3C-CSi, lithium in an interstitial position, in the most stable geometry along its diffusion pathway by r2SCAN (remark: not checked against measurements) → triply degenerate eigenvalue of the elastic dipole tensor (q = +1, E_F = E_v, > 0 for dilatation of the crystal) 7.0 eV
a-InGaZnO4 model prepared by cooling at 3 K/ps, O atom (bonded to 3 In and 1 Ga; 3.68 Å from the defect) at an O vacancy (charge +2; the missing O was bonded to 2 In, 1 Ga and 1 Zn; nearest metals In at 2.0 Å, Zn at 2.1 Å, Ga at 2.3 Å, In at 2.8 Å and In at 2.8 Å) by r2SCAN (remark: such values missed their lab check; a learned potential made the glass; includes a lasting rearrangement of the glass) → ¹⁷O QCC (C_Q) -2.58 MHz, quadrupole asymmetry parameter η 0.45
dissociative ionization of gaseous Ga(NH2)2 by electron impact to give Ga(NH2) + NH2⁺ + 2 e⁻ by B2GP-PLYP-D3(BJ)//ωB97X-D3(BJ) (remark: not checked against measurements) → thermochemical onset at 0 K 12.72 eV
disordered RuO2 layer on Ru(0001), with 3.8 OH per nm² (a model of ruthenium's native oxide), reaction BuPO3H2 → O2P(OH)Bu* + H* (by O-H scission; BuPO3H2 = butylphosphonic acid), 1.57 nm² surface unit cell by rev-vdW-DF2//r2SCAN+rVV10 (remark: not checked against measurements; its electronic state is in doubt; one patch of a glass that a learned potential made) → reaction energy to the adsorbed products, relative to the separated reactants -1.67 eV
H-on-O substitution in a metal-insulator-metal stack (monoclinic HfO2(010), W(110) electrodes, 5.6 added O/nm²), d = 1.8 Å from the electrode's outermost plane, interface 1, 2 Hf + 2 W coordination, 9.4×10¹³ cm^-2 by LAK (remark: one site in one model; includes a wider rearrangement of the stack; another form of the defect shifts it differently; only its sign was checked against measurements) → shift in electron barrier height (positive if the EWF increases) 0.30 eV
amorphous In-Ga oxide (In:Ga = 1:1), O atom (bonded to 2 In and 1 Ga at 1.85 to 2.12 Å), defect-free, quenched sample 1 by r2SCAN (remark: such values missed their lab check; a learned potential made the glass) → ¹⁷O QCC (C_Q) 6.12 MHz, quadrupole asymmetry parameter η 0.37
dissociative attachment process e + SnH3(NiPr2) → H + SnH2(NiPr2)⁻ in the gas phase by B2GP-PLYP-D3(BJ)//ωB97X-D3(BJ) (remark: not checked against measurements) → thermochemical onset at 0 K 1.09 eV
Yb-doped tetragonal (P42/nmc) Hf0.5Zr0.5O2 with Yb on 12.5% of cation sites and compensating vacancies on 3.12% of O sites, zero external stress, random alloy modelled by one Hf14Zr14Yb4O62 SQS by r2SCAN+rVV10 (remark: the tetragonal cell is distorted, and is tetragonal only on average) → Z*(Yb), mean 3.94 e, Z*(Hf), mean 5.26 e, Z*(Zr), mean 5.34 e, Z*(O), mean -2.65 e
gaseous GaF2(CH3) by rev-vdW-DF2//r2SCAN+rVV10 (remark: only r2SCAN+rVV10 has a lab check's verdict) → association energy of two monomers per dimer, negative if bound -1.54 eV
dissociative attachment process e + InCl2(PH3) → Cl + InCl(PH3)⁻ in the gas phase by r2SCAN-D4//ωB97X-D3(BJ) (remark: not checked against measurements) → thermochemical onset at 0 K 1.82 eV
amorphous AuAl, melt-quenched, atoms at rest by r2SCAN + Kubo-Greenwood on PBEsol geometries (remark: this method missed its lab check on glasses; a learned potential made the glass) → zero-temperature resistivity 93.0 μΩ-cm
W occupying a single Si vacancy 0.6 Å below the δ-Ni2Si(100) surface with Ni termination, c > a > b cell setting by rev-vdW-DF2 (remark: this method missed its lab check on pure metals; the clean slab may be magnetic) → E_f(W_Si) with respect to solid W and Si 2.58 eV
ABC-type thermal ALD of Rh on Rh(111) (A = [RhCl(CO)2]2, B = HI, C = H2), doses: 10 Pa for 2 s then 100 Pa for 10 s then 100 Pa for 10 s, with 5 s purges by a mean-field microkinetic model on rev-vdW-DF2 (worse than guessing on published processes) (remark: this model missed its lab check; the model has no sink for the precursor's carbon, so any that stays limits growth; no sign that the precursor is stable; by-products leave only because the model's crowding weakens their binding) → maximum deposition temperature within the ALD window, scanned from 50 to 400 °C 275 °C
gas-phase reaction HF + Si(CH3)(OSiH3)3 → CH4 + SiF(OSiH3)3, second reactant: a molecular model of a methyl; surface modeled: a low-k organosilicate by transition-state theory with Eckart tunneling on PBE0-D3(BJ)//ωB97X-D3(BJ) (remark: not checked against measurements) → log10 k at 100 °C (high-pressure limit, k in cm³ molecule⁻¹ s⁻¹) -33.0, log10 k at 200 °C (high-pressure limit, k in cm³ molecule⁻¹ s⁻¹) -28.9, log10 k at 300 °C (high-pressure limit, k in cm³ molecule⁻¹ s⁻¹) -26.2, log10 k at 400 °C (high-pressure limit, k in cm³ molecule⁻¹ s⁻¹) -24.3
gaseous RuCl(CO)3 by ωB97M-V//ωB97X-D3(BJ) → multiplicity of the most stable spin state 2
3C polytype of SiC (F-43m) with boron substituting for 3.7% of the silicon at a dopant density of 1.8×10²¹ cm⁻³, neutral dopants arranged periodically, fixed undoped r2SCAN cell, without spin-orbit interaction by r2SCAN (remark: the same calculation in HSE06 missed its lab check) → calculated bandgap shift of the undoped host with the same number of holes and a uniform compensating background 0.046 eV, conductivity effective mass of the undoped host with an equal hole concentration in jellium 0.719 m_0, unscreened plasma energy E_p of the host crystal with the same hole density compensated by jellium instead of dopant ions 1.85 eV
cyclo[CH2CHCHCHCHCH]* → C6H6* + H* on Mo(111) by r2SCAN+rVV10//rev-vdW-DF2 (remark: the same calculation in rev-vdW-DF2 missed its lab check) → activation energy from the adsorbed reactant 0.17 eV
polar Pca2₁ phase of Hf0.5Zr0.5O2 with 6.25 cat.% Nb and N on 3.12% of anion sites, zero stress, single Hf15Zr15Nb2O62N2 SQS cell, homogeneous polarization switching with polar and spacer layers interchanged by r2SCAN (remark: not checked against measurements) → ΔE(reversed − initial), same dopant site occupancy 2.1 meV per formula unit, P_sp (half the switching charge along c) 52.3 μC cm⁻²
amorphous SiO2 with 4.1 OH per nm², reaction [C2H5O]* + MoF6 → F* + [C2H5O]MoF5 at a full inhibitor layer of ethanol (bound by EtOH + OH* → C2H5O* + H2O; 3.4 per nm²), less one molecule per cell,, 1.45 nm² cell by rev-vdW-DF2//r2SCAN+rVV10 (remark: not checked against measurements; one patch of a glass that a learned potential made; the slab has a lower form) → transition-state energy relative to the separated reactants 0.98 eV, activation energy from the adsorbed state 1.25 eV, reaction energy to the adsorbed products, relative to the separated reactants -0.88 eV, net reaction energy with reactants and products at infinite separation -0.51 eV
hydroxylated m-ZrO2(-111) with 4.5 × 10¹⁴ bridging OH/cm², reaction C5H7O2* + H* → Hacac at a full inhibitor layer of acetylacetone (enol) (bound by Hacac + OH* → C5H7O2* + H2O; 3.0 per nm²), 1.33 nm² surface unit cell by r2SCAN+rVV10 (remark: this method missed its lab check on layers' densities and losses; a higher saddle may lie on the way; from a constrained structure, not a true saddle) → activation energy 2.89 eV
bare Ru(0001), tetrakis(tert-butoxo)hafnium adsorbed on a full inhibitor layer of pyridine (bound by pyridine → pyridine*; 2.5 per nm²), less one molecule per cell,, 1.57 nm² cell, gas at 10 Pa by transition-state theory on rev-vdW-DF2//r2SCAN+rVV10 (remark: not checked against measurements; with estimated vibrations) → base-10 logarithm of the equilibrium fractional coverage of the intact adsorbate at 250 °C, without reactions -10.2
SiHF2(ads) → SiHF(ads) + F(ads) on hexagonal MoSi2(10-11) (Si termination) by harmonic transition-state theory on optB88-vdW//rev-vdW-DF2 (remark: the same calculation in rev-vdW-DF2 missed its lab check on barriers) → log10 k_b (s⁻¹ per site, unit coverages) at 300 °C 10.3
clean monoclinic ZrO2(-111) surface, reaction Zr* + 4 HCOOH(g) → Zr vacancy holding 4 H + Zr(HCOO)4(g) at a top Zr atom (originally bonded to 6 O), surface unit cell of 1.33 nm² by rev-vdW-DF2//r2SCAN+rVV10 (remark: r2SCAN+rVV10 missed its lab check on which materials etch) → ΔE_overall per atom removed -1.39 eV
Cu2O(100) with 5.6 bridging OH per nm² (a model of copper's native oxide), carrying the product of O-H* + Ru(PhEt)(Et-chd) → O-Ru(PhEt)(Et-chd·H)*, H2 adsorbed, 1.43 nm² surface unit cell by transition-state theory on r2SCAN+rVV10 (remark: not checked against measurements) → Arrhenius activation energy of molecular desorption at 250 °C 0.02 eV, lg(A/s⁻¹) for desorption of the undissociated molecule, T = 250 °C 12.4, log10(k_des/s⁻¹) for molecular desorption at 150 °C 12.2, log10(k_des/s⁻¹) for molecular desorption at 250 °C 12.2, log10(k_des/s⁻¹) for molecular desorption at 350 °C 12.2, log10(k_des/s⁻¹) for molecular desorption at 450 °C 12.2